Simulation summary

Compound	Space group	Functional	Result
Ba$_3$GeO	Imma	WC	E$_{form}$ -1.6 eV per atom
V$_4$GaSnC$_2$	P$\bar{6}$m2	HSE06 hybrid DFT	mean density of states in a window of roughly ±0.2 eV centred on E$_F$ 0.402 states/eV per atom